HSE06 gives a neutral vacant chromium site (site 1 of 3) in V-Cr compound V3Cr5 [Cmmm, #65] (32-atom cell, V-rich) (remark: doubtful: it includes the strain energy of another functional's geometry) a defect formation enthalpy ΔHf of 4.32 eV. r2SCAN gives the neutral hydrogen interstitial in Ta-Mo compound Ta3Mo5 [Im-3m, #229] (32-atom cell, Ta-rich) a defect formation enthalpy ΔHf of 0.09 eV. r2SCAN+SOC gives a neutral Sn-on-Pd antisite (site 2 of 3) in Ca2Pd4Ga3Sn [P-4m2] (30-atom cell, from the pure elements) (remark: doubtful: it includes the strain energy of another functional's geometry) a defect formation enthalpy ΔHf of 1.28 eV. PBEsol gives a neutral germanium antisite on the aluminum site in hafnium platinum aluminum germanide (Hf3PtAl3Ge2) [P31m, #157] (27-atom cell, from the pure elements) a defect formation enthalpy ΔHf of 0.87 eV.